Computed values

Zr$_{2}$RuPdBi$_{2}$ intermetallic (I-42d) was studied in r2SCAN meta-GGA, where its elastic constant C$_{11}$ equals 195 GPa, its elastic constant C$_{12}$ equals 90.6 GPa, its elastic constant C$_{13}$ equals 90.9 GPa, its elastic constant C$_{33}$ equals 200 GPa, its elastic constant C$_{44}$ equals 52.4 GPa and its elastic constant C$_{66}$ equals 49.5 GPa. Hole carriers in CuSi$_{2}$P$_{3}$ (Imm2) was studied in HSE06 with spin–orbit coupling, where its thermoelectric power at 600 K and a carrier density of 1e+18 cm⁻³ equals -6 μV/K, its thermoelectric power at 600 K and a carrier density of 1e+19 cm⁻³ equals 239 μV/K, its thermoelectric power at 600 K and a carrier density of 1e+20 cm⁻³ equals 186 μV/K and its thermoelectric power at 600 K and a carrier density of 1e+21 cm⁻³ equals 40 μV/K. Within r2SCAN and r2SCAN+rVV10, PNF2 (Cmc21) (remark: signs depend on the cell's orientation) is found to have a purely electronic Pockels coefficient r23 of 0.59 pm/V, a purely electronic Pockels coefficient r33 of -1.19 pm/V, a purely electronic Pockels coefficient r42 of 0.48 pm/V, a purely electronic Pockels coefficient r13 of 0.22 pm/V and a purely electronic Pockels coefficient r51 of 0.17 pm/V. In the lab, SiC (P63mc) shows an electronic permittivity of 6.7 (6H, 300 K). 6H-SiC (P6$_{3}$mc) was studied in r2SCAN meta-GGA, where its temperature derivative of the energy gap at room temperature equals -0.20 meV/K, its zero-point motion correction to the bandgap equals -207 meV, its band gap renormalization at room temperature equals -235 meV, its thermal shift of the energy gap on going from 0 to 300 K equals -28 meV and its average electronic contribution to the dielectric constant equals 6.60.